Computed values

formula, case, method, remark, 1σ spread of the Ga 2p core-level binding-energy shift over 4 sites where that atom is Ga [eV]
amorphous indium gallium zinc oxide with an atomic ratio of In:Ga:Zn = 1:2:1, nearest metal to an H on metal at an O vacancy holding two H (charge +2), r2SCAN ΔSCF, not checked against measurements; a learned potential made the glass; some sites include a lasting rearrangement of the glass, 0.17